Simulation summary

| Compound | Symmetry | System | Functional | Remark | Result |
|---|---|---|---|---|---|
| 3C-carborundum | - | Zn replacing C (ZnC), defect charge +4, off-center Zn resembling an interstitial next to a vacancy, scattering by free carriers excluded, 1e20 defects per cm³ | r²SCAN + T-matrix and Boltzmann transport | this method missed its lab check on dopants that give free carriers | mean phonon-defect scattering rate from the mass change alone (2 THz) 0.27 ns⁻¹; mean phonon-defect scattering rate from the mass change alone (3 THz) 1.7 ns⁻¹; mean phonon-defect scattering rate from the mass change alone (4 THz) 7.8 ns⁻¹; mean phonon-defect scattering rate from the mass change alone (6 THz) 120 ns⁻¹; mean phonon-defect scattering rate from the mass change alone (8 THz) 120 ns⁻¹; mean phonon-defect scattering rate from the mass change alone (12 THz) 54 ns⁻¹ |
| zinc-blende AlP | F-43m | F on P's site, neutral, F relaxed off the site, like an interstitial beside a vacancy, 1e20 defects/cm³ | r²SCAN + T-matrix and Boltzmann transport | this method missed its lab check | mean phonon-defect scattering rate from the mass change alone (1 THz) 0.0064 ns⁻¹; mean phonon-defect scattering rate from the mass change alone (1.5 THz) 0.034 ns⁻¹; mean phonon-defect scattering rate from the mass change alone (2 THz) 0.12 ns⁻¹; mean phonon-defect scattering rate from the mass change alone (3 THz) 0.81 ns⁻¹; mean phonon-defect scattering rate from the mass change alone (4 THz) 4.0 ns⁻¹; mean phonon-defect scattering rate from the mass change alone (6 THz) 9.1 ns⁻¹ |
| aluminium antimonide | - | Sn replacing Al (SnAl), charge state +1, free-carrier scattering neglected, defect concentration 1 × 10²⁰ cm⁻³ | HSE06 (partly with r²SCAN force constants) + T-matrix and Boltzmann transport | the same calculation in r2SCAN missed its lab check on dopants that give free carriers | mean phonon-defect scattering rate from the mass change alone (0.5 THz) 0.038 ns⁻¹; mean phonon-defect scattering rate from the mass change alone (1 THz) 1.0 ns⁻¹; mean phonon-defect scattering rate from the mass change alone (1.5 THz) 20 ns⁻¹; mean phonon-defect scattering rate from the mass change alone (2 THz) 36 ns⁻¹; mean phonon-defect scattering rate from the mass change alone (3 THz) 17 ns⁻¹ |
| beta-Ga2O3 | C2/m | Y on Ga's site, octahedral Ga site, neutral, 1e20 defects/cm³ | PBEsol (partly with r²SCAN force constants) + T-matrix and Boltzmann transport | the same calculation in r2SCAN missed its lab check; the longest shear waves are probably too slow | mean phonon-defect scattering rate from the mass change alone (1 THz) 0.0073 ns⁻¹ |
| indium(III) arsenide | - | F replacing As (FAs), charge state +2, off-center F, free-carrier scattering neglected, defect concentration 1×10²⁰ cm⁻³ | r²SCAN + T-matrix and Boltzmann transport | this method missed its lab check on dopants that give free carriers; the host's gap nearly or wholly closes in this functional; rough, as a distortion around the defect is nearly unstable | mean phonon-defect scattering rate from the mass change alone (0.5 THz) 0.014 ns⁻¹; mean phonon-defect scattering rate from the mass change alone (1 THz) 0.31 ns⁻¹; mean phonon-defect scattering rate from the mass change alone (1.5 THz) 3.5 ns⁻¹; mean phonon-defect scattering rate from the mass change alone (2 THz) 6.5 ns⁻¹ |
| α-aluminium oxide | - | F replacing O (FO), defect charge -1, off-center F resembling an interstitial next to a vacancy, scattering by free carriers excluded, 1e20 defects per cm³ | HSE06 (partly with r²SCAN force constants) + T-matrix and Boltzmann transport | the same calculation in r2SCAN missed its lab check on dopants that give free carriers | mean phonon-defect scattering rate from the mass change alone (2 THz) 0.00087 ns⁻¹; mean phonon-defect scattering rate from the mass change alone (3 THz) 0.0045 ns⁻¹; mean phonon-defect scattering rate from the mass change alone (4 THz) 0.014 ns⁻¹; mean phonon-defect scattering rate from the mass change alone (6 THz) 0.082 ns⁻¹; mean phonon-defect scattering rate from the mass change alone (8 THz) 0.21 ns⁻¹; mean phonon-defect scattering rate from the mass change alone (12 THz) 5.6 ns⁻¹ |
| wurtzite GaN | P63mc | Au on Ga's site, charge +1, 3 unpaired electrons, no free-carrier scattering, 1e20 defects/cm³ | PBEsol (partly with r²SCAN force constants) + T-matrix and Boltzmann transport | the same calculation in r2SCAN missed its lab check on dopants that give free carriers; leaves out scattering by the defect's spin or reorientation; from a small supercell, whose images affect the defect strongly | mean phonon-defect scattering rate from the mass change alone (1 THz) 0.19 ns⁻¹; mean phonon-defect scattering rate from the mass change alone (1.5 THz) 1.2 ns⁻¹; mean phonon-defect scattering rate from the mass change alone (2 THz) 5.9 ns⁻¹; mean phonon-defect scattering rate from the mass change alone (3 THz) 130 ns⁻¹; mean phonon-defect scattering rate from the mass change alone (4 THz) 59 ns⁻¹; mean phonon-defect scattering rate from the mass change alone (6 THz) 32 ns⁻¹ |
| indium(III) phosphide | - | Na replacing In (NaIn), charge state -2, free-carrier scattering neglected, defect concentration 1 × 10²⁰ cm⁻³ | r²SCAN + T-matrix and Boltzmann transport | this method missed its lab check on dopants that give free carriers | mean phonon-defect scattering rate from the mass change alone (0.5 THz) 0.031 ns⁻¹; mean phonon-defect scattering rate from the mass change alone (1 THz) 0.56 ns⁻¹; mean phonon-defect scattering rate from the mass change alone (1.5 THz) 3.6 ns⁻¹; mean phonon-defect scattering rate from the mass change alone (2 THz) 17 ns⁻¹; mean phonon-defect scattering rate from the mass change alone (3 THz) 92 ns⁻¹ |
| zincblende boron monophosphide | F-43m, No. 216 | C replacing P (CP), charge state -1, free-carrier scattering neglected, defect concentration 1 × 10²⁰ cm⁻³ | PBEsol (partly with r²SCAN force constants) + T-matrix and Boltzmann transport | the same calculation in r2SCAN missed its lab check on dopants that give free carriers; from a small supercell, whose images affect the defect strongly | mean phonon-defect scattering rate from the mass change alone (1.5 THz) 0.014 ns⁻¹; mean phonon-defect scattering rate from the mass change alone (2 THz) 0.044 ns⁻¹; mean phonon-defect scattering rate from the mass change alone (3 THz) 0.22 ns⁻¹; mean phonon-defect scattering rate from the mass change alone (4 THz) 0.72 ns⁻¹; mean phonon-defect scattering rate from the mass change alone (6 THz) 4.4 ns⁻¹; mean phonon-defect scattering rate from the mass change alone (8 THz) 18 ns⁻¹ |
| aluminium arsenide | - | Si replacing Al (SiAl), charge state +1, free-carrier scattering neglected, defect concentration 1 × 10²⁰ cm⁻³ | HSE06 (partly with r²SCAN force constants) + T-matrix and Boltzmann transport | the same calculation in r2SCAN missed its lab check on dopants that give free carriers | mean phonon-defect scattering rate from the mass change alone (0.5 THz) 3.4e-06 ns⁻¹; mean phonon-defect scattering rate from the mass change alone (1 THz) 6.1e-05 ns⁻¹; mean phonon-defect scattering rate from the mass change alone (1.5 THz) 0.00038 ns⁻¹; mean phonon-defect scattering rate from the mass change alone (2 THz) 0.0018 ns⁻¹; mean phonon-defect scattering rate from the mass change alone (3 THz) 0.019 ns⁻¹; mean phonon-defect scattering rate from the mass change alone (4 THz) 0.018 ns⁻¹ |
| IGZO | R3m, No. 160 | W replacing In (WIn), ordered cell, defect charge +3, defect density 1e20 cm⁻³, scattering by free carriers not included | PBEsol (partly with r²SCAN force constants) + T-matrix and Boltzmann transport | the same calculation in r2SCAN missed its lab check on dopants that give free carriers; the change in the bonds probably reaches beyond the atoms calculated; the real, disordered material conducts heat much less well | mean phonon-defect scattering rate from the mass change alone (0.5 THz) 0.0062 ns⁻¹; mean phonon-defect scattering rate from the mass change alone (1 THz) 0.11 ns⁻¹; mean phonon-defect scattering rate from the mass change alone (1.5 THz) 0.81 ns⁻¹; mean phonon-defect scattering rate from the mass change alone (2 THz) 11 ns⁻¹; mean phonon-defect scattering rate from the mass change alone (3 THz) 16 ns⁻¹; mean phonon-defect scattering rate from the mass change alone (4 THz) 21 ns⁻¹ |
| aluminium nitride | - | As replacing N (AsN), defect conc. 1E20/cm3, q = +2, 2 unpaired e⁻, excl. free-carrier scattering | HSE06 (partly with r²SCAN force constants) + T-matrix and Boltzmann transport | the same calculation in r2SCAN missed its lab check on dopants that give free carriers; leaves out scattering by the defect's spin or reorientation; rough, as its electronic state depends on the k-points | mean phonon-defect scattering rate from the mass change alone (2 THz) 0.71 ns⁻¹; mean phonon-defect scattering rate from the mass change alone (3 THz) 4.8 ns⁻¹; mean phonon-defect scattering rate from the mass change alone (4 THz) 24 ns⁻¹; mean phonon-defect scattering rate from the mass change alone (6 THz) 190 ns⁻¹; mean phonon-defect scattering rate from the mass change alone (8 THz) 59 ns⁻¹; mean phonon-defect scattering rate from the mass change alone (12 THz) 85 ns⁻¹ |
| indium(III) nitride | - | F replacing N (FN), charge state +2, free-carrier scattering neglected, defect concentration 1 × 10²⁰ cm⁻³ | PBEsol (partly with r²SCAN force constants) + T-matrix and Boltzmann transport | the same calculation in r2SCAN missed its lab check on dopants that give free carriers; the host's gap nearly or wholly closes in this functional | mean phonon-defect scattering rate from the mass change alone (0.5 THz) 4e-05 ns⁻¹; mean phonon-defect scattering rate from the mass change alone (1 THz) 0.00063 ns⁻¹; mean phonon-defect scattering rate from the mass change alone (1.5 THz) 0.0032 ns⁻¹; mean phonon-defect scattering rate from the mass change alone (2 THz) 0.011 ns⁻¹; mean phonon-defect scattering rate from the mass change alone (3 THz) 0.059 ns⁻¹; mean phonon-defect scattering rate from the mass change alone (4 THz) 0.039 ns⁻¹ |
| zinc(II) oxide | - | Cd replacing Zn (CdZn), charge q = 0, n_def = 1×10²⁰ cm⁻³ | HSE06 (partly with r²SCAN force constants) + T-matrix and Boltzmann transport | the same calculation in r2SCAN missed its lab check | mean phonon-defect scattering rate from the mass change alone (1.5 THz) 0.59 ns⁻¹; mean phonon-defect scattering rate from the mass change alone (2 THz) 2.8 ns⁻¹; mean phonon-defect scattering rate from the mass change alone (3 THz) 26 ns⁻¹; mean phonon-defect scattering rate from the mass change alone (4 THz) 17 ns⁻¹ |
| β-Si3N4 | P63/m | In on Si's site, charge -1, no free-carrier scattering, 1e20 defects/cm³ | PBEsol (partly with r²SCAN force constants) + T-matrix and Boltzmann transport | the same calculation in r2SCAN missed its lab check on dopants that give free carriers; this method makes the pure crystal's conductivity far too high | mean phonon-defect scattering rate from the mass change alone (2 THz) 2.0 ns⁻¹; mean phonon-defect scattering rate from the mass change alone (3 THz) 18 ns⁻¹; mean phonon-defect scattering rate from the mass change alone (4 THz) 73 ns⁻¹; mean phonon-defect scattering rate from the mass change alone (6 THz) 160 ns⁻¹; mean phonon-defect scattering rate from the mass change alone (8 THz) 80 ns⁻¹; mean phonon-defect scattering rate from the mass change alone (12 THz) 61 ns⁻¹ |
| BN | F-43m | La on B's site, neutral, 1e20 defects/cm³ | r²SCAN + T-matrix and Boltzmann transport | this method missed its lab check | mean phonon-defect scattering rate from the mass change alone (3 THz) 4.1 ns⁻¹; mean phonon-defect scattering rate from the mass change alone (4 THz) 24 ns⁻¹; mean phonon-defect scattering rate from the mass change alone (6 THz) 1000 ns⁻¹; mean phonon-defect scattering rate from the mass change alone (8 THz) 180 ns⁻¹; mean phonon-defect scattering rate from the mass change alone (12 THz) 61 ns⁻¹; mean phonon-defect scattering rate from the mass change alone (16 THz) 56 ns⁻¹ |
| carbon | Fd-3m, No. 227 | Na at a substitutional site (NaC), neutral defect with 3 unpaired electrons, concentration 1 × 10²⁰ cm⁻³ | PBEsol (partly with r²SCAN force constants) + T-matrix and Boltzmann transport | the same calculation in r2SCAN missed its lab check; leaves out scattering by the defect's spin or reorientation; from a small supercell, whose images affect the defect strongly; rough, as a distortion around the defect is nearly unstable | mean phonon-defect scattering rate from the mass change alone (4 THz) 0.040 ns⁻¹; mean phonon-defect scattering rate from the mass change alone (6 THz) 0.23 ns⁻¹; mean phonon-defect scattering rate from the mass change alone (8 THz) 0.86 ns⁻¹; mean phonon-defect scattering rate from the mass change alone (12 THz) 8.3 ns⁻¹; mean phonon-defect scattering rate from the mass change alone (16 THz) 51 ns⁻¹; mean phonon-defect scattering rate from the mass change alone (24 THz) 41 ns⁻¹ |
| diamond cubic Si | Fd-3m | Ag on Si's site, charge +1, no free-carrier scattering, 1e20 defects/cm³ | HSE06 (partly with r²SCAN force constants) + T-matrix and Boltzmann transport | the same calculation in r2SCAN missed its lab check on dopants that give free carriers; rough, as its electronic state depends on the k-points; rough, as an atom is too loosely held to be harmonic; the force constants are rough | mean phonon-defect scattering rate from the mass change alone (1 THz) 0.24 ns⁻¹; mean phonon-defect scattering rate from the mass change alone (1.5 THz) 1.6 ns⁻¹; mean phonon-defect scattering rate from the mass change alone (2 THz) 8.3 ns⁻¹; mean phonon-defect scattering rate from the mass change alone (3 THz) 240 ns⁻¹; mean phonon-defect scattering rate from the mass change alone (4 THz) 91 ns⁻¹; mean phonon-defect scattering rate from the mass change alone (6 THz) 57 ns⁻¹ |
| zincblende GeSi | - | C replacing Ge (CGe), ordered structure, neutral charge state, defect concentration 1×10²⁰ cm⁻³ | HSE06 (partly with r²SCAN force constants) + T-matrix and Boltzmann transport | the same calculation in r2SCAN missed its lab check; the real, disordered material conducts heat much less well | mean phonon-defect scattering rate from the mass change alone (0.5 THz) 0.0064 ns⁻¹; mean phonon-defect scattering rate from the mass change alone (1 THz) 0.10 ns⁻¹; mean phonon-defect scattering rate from the mass change alone (1.5 THz) 0.51 ns⁻¹; mean phonon-defect scattering rate from the mass change alone (2 THz) 1.7 ns⁻¹; mean phonon-defect scattering rate from the mass change alone (3 THz) 14 ns⁻¹; mean phonon-defect scattering rate from the mass change alone (4 THz) 57 ns⁻¹ |
| gallium(III) arsenide | - | Ta replacing Ga (TaGa), neutral defect with 2 unpaired electrons, concentration 1 × 10²⁰ cm⁻³ | PBEsol (partly with r²SCAN force constants) + T-matrix and Boltzmann transport | the same calculation in r2SCAN missed its lab check; leaves out scattering by the defect's spin or reorientation; from a small supercell, whose images affect the defect strongly | mean phonon-defect scattering rate from the mass change alone (0.5 THz) 0.038 ns⁻¹; mean phonon-defect scattering rate from the mass change alone (1 THz) 1.2 ns⁻¹; mean phonon-defect scattering rate from the mass change alone (1.5 THz) 34 ns⁻¹; mean phonon-defect scattering rate from the mass change alone (2 THz) 39 ns⁻¹; mean phonon-defect scattering rate from the mass change alone (3 THz) 21 ns⁻¹; mean phonon-defect scattering rate from the mass change alone (4 THz) 12 ns⁻¹ |
| magnesia | - | Pt replacing Mg (PtMg), charge state +2, free-carrier scattering neglected, defect concentration 1 × 10²⁰ cm⁻³ | PBEsol (partly with r²SCAN force constants) + T-matrix and Boltzmann transport | the same calculation in r2SCAN missed its lab check on dopants that give free carriers | mean phonon-defect scattering rate from the mass change alone (2 THz) 14 ns⁻¹; mean phonon-defect scattering rate from the mass change alone (3 THz) 600 ns⁻¹; mean phonon-defect scattering rate from the mass change alone (4 THz) 150 ns⁻¹; mean phonon-defect scattering rate from the mass change alone (6 THz) 44 ns⁻¹; mean phonon-defect scattering rate from the mass change alone (8 THz) 25 ns⁻¹; mean phonon-defect scattering rate from the mass change alone (12 THz) 20 ns⁻¹ |
| germanium | - | Se at a substitutional site (SeGe), charge q = 0, n_def = 1×10²⁰ cm⁻³ | PBEsol (partly with r²SCAN force constants) + T-matrix and Boltzmann transport | the same calculation in r2SCAN missed its lab check; rough, as its electronic state depends on the k-points; the host's gap nearly or wholly closes in this functional; the force constants are rough | mean phonon-defect scattering rate from the mass change alone (0.5 THz) 0.00011 ns⁻¹; mean phonon-defect scattering rate from the mass change alone (1 THz) 0.0021 ns⁻¹; mean phonon-defect scattering rate from the mass change alone (1.5 THz) 0.020 ns⁻¹; mean phonon-defect scattering rate from the mass change alone (2 THz) 0.17 ns⁻¹; mean phonon-defect scattering rate from the mass change alone (3 THz) 0.25 ns⁻¹; mean phonon-defect scattering rate from the mass change alone (4 THz) 0.065 ns⁻¹ |
| argutite (germanium oxide) | - | Hf replacing Ge (HfGe), charge q = 0, n_def = 1×10²⁰ cm⁻³ | r²SCAN + T-matrix and Boltzmann transport | this method missed its lab check | mean phonon-defect scattering rate from the mass change alone (1.5 THz) 0.41 ns⁻¹; mean phonon-defect scattering rate from the mass change alone (2 THz) 1.6 ns⁻¹; mean phonon-defect scattering rate from the mass change alone (3 THz) 19 ns⁻¹; mean phonon-defect scattering rate from the mass change alone (4 THz) 130 ns⁻¹; mean phonon-defect scattering rate from the mass change alone (6 THz) 45 ns⁻¹; mean phonon-defect scattering rate from the mass change alone (8 THz) 31 ns⁻¹ |
| gallium(III) phosphide | - | Hf replacing Ga (HfGa), charge state +1, free-carrier scattering neglected, defect concentration 1 × 10²⁰ cm⁻³ | HSE06 (partly with r²SCAN force constants) + T-matrix and Boltzmann transport | the same calculation in r2SCAN missed its lab check on dopants that give free carriers; from a small supercell, whose images affect the defect strongly | mean phonon-defect scattering rate from the mass change alone (0.5 THz) 0.023 ns⁻¹; mean phonon-defect scattering rate from the mass change alone (1 THz) 0.51 ns⁻¹; mean phonon-defect scattering rate from the mass change alone (1.5 THz) 5.3 ns⁻¹; mean phonon-defect scattering rate from the mass change alone (2 THz) 72 ns⁻¹; mean phonon-defect scattering rate from the mass change alone (3 THz) 42 ns⁻¹ |